DFT results

According to r²SCAN+rVV10, LiCoN in P21/c has a mass density of 4.34 g/cm³, an energy above the convex hull of competing phases of 15 meV/atom and an E_coh of 4.08 eV per atom.